DFT results

## the aqueous oxidation of the Si-Si bond of Si(OSiH3)3-SiH3 (a cluster model of silicon under its native oxide) by HO2⁻, 3 further explicit waters, etchant at 1 mol/L, multistep oxidation
ωB97M-V/C-PCM//B3LYP-D4 results
remark: this method missed its lab check; rough, as its top isn't a saddle
ΔG‡(25 °C, largest rise from reactants or any earlier minimum): 37.6 kJ mol⁻¹
base-10 logarithm of the per-bond Eyring rate in s⁻¹ at 25 °C and an etchant concentration of 1 mol L⁻¹: 6.2

## gas-phase ion-pair formation e⁻ + BCl3(SMe2) → BCl2(SMe2)⁺ + Cl⁻ + e⁻
ωB97M-V//ωB97X-D3(BJ) results
remark: not checked against measurements
thermodynamic threshold (T = 0 K): 6.71 eV

## gas-phase reaction HiPr-amd → CH3CH(CH3)NHC(CH3)NH + CH3CHCH2, HiPr-amd: N,N'-diisopropylacetamidine
r2SCAN-D4//PBE0-D3(BJ) results
remark: not checked against measurements
reaction enthalpy at 298 K: 75.8 kJ mol⁻¹

## H₃PO₄-assisted hydrolysis of the Si–N bond in the silicon nitride cluster model Si(NH₂)₂(OH)-NHSiH₃ in aqueous solution, with 3 extra explicit water molecules and 1 M etchant, via an associative route
PBE0-D3(BJ)/SMD//B3LYP-D4 results
remark: this method missed its lab check; probably overstates the barrier, as another protonated group would leave first; ωB97M-V's Si-N barriers are far below those from measured etch rates
ΔG‡(25 °C, largest rise from reactants or any earlier minimum): 45.9 kJ mol⁻¹
base-10 logarithm of the per-bond Eyring rate in s⁻¹ at 25 °C and an etchant concentration of 1 mol L⁻¹: 4.7